Calculated properties

Calculations on Pmn21-HfO2 (polar orthorhombic) as a freestanding (101) slab 5 cation layers thick (surfaces labeled by the direction of P in the as-cut film, nothing adsorbed, axes of the 3.4 × 5.1 × 3.8 Å cell) with PBEsol on r2SCAN+rVV10 geometries (remark: not checked against measurements; the film left that phase as it relaxed, and what it became depends on the search) yield a surface excess energy per unit area relative to the parent crystal, averaged over both sides of 1.425 J/m2, a relative energy with the bulk monoclinic (P21/c) phase set to zero of 580.0 meV per cation and a ΔE_vac (P+ surface minus P− surface) of -0.04 eV.
Calculations on a substrate-free Hf0.5Zr0.5O2 film 6 cation layers thick, cut parallel to the (001) plane of the tetragonal P42/nmc crystal (indexed with a = 3.6 Å, b = 3.6 Å, c = 5.2 Å, Hf and Zr on alternating planes, each surface with 1 × (2 Cl in place of one O) per 26 Å²) with LDA on r2SCAN+rVV10 geometries (remark: not checked against measurements; the film left that phase as it relaxed, and what it became depends on the search) yield an excess energy normalised to surface area, averaged over both sides, taking the crystal and free HCl and H2O at 0 K as zero of 0.493 J/m2, a relative energy (references: monoclinic P21/c bulk, free HCl and free H2O, 0 K) of 215.9 meV per cation, a reaction energy ΔE_r of the pristine film with HCl, releasing H2O, per O replaced by 2 Cl (negative if favourable) of -1.938 eV and a size of the vacuum-level shift from one face to the other of 0.00 eV.